First-principles data

## Be₂Zn₃SSe₄ in R3m
r2SCAN+D3(BJ) results
remark: doubtful: it includes the strain energy of another functional's geometry
ΔH_f: -0.85 eV/atom

## VRuCoAg in Pmmm
LDA results
average DOS within approximately ±0.2 eV of the Fermi level: 0.941 states/eV per atom
mean carrier speed at the Fermi energy: 2.245 10⁵ m/s
spin polarisation near the Fermi level: -57.25 %
maximum spin magnetic moment on a single atom: 1.052 μB

## WNi7 in P-6m2, +3% uniaxial strain along [1-100], other dimensions held
PBEsol+DMFT results
largest local d moment surviving at long times in the paramagnet: 0.331 μB
maximum instantaneous local moment of a d shell: 1.051 μB
effective mass enhancement: 1.704

## FeSi in P21/c, +0.8% uniaxial strain along [100]
vdW-DF2 results
average DOS within approximately ±0.2 eV of the Fermi level: 0.916 states/eV per atom
spin polarisation near the Fermi level: -40.02 %
maximum spin magnetic moment on a single atom: 0.914 μB
elastic strain energy: 0.626 meV per atom
uniaxial stress σ (positive in tension): 2.000 GPa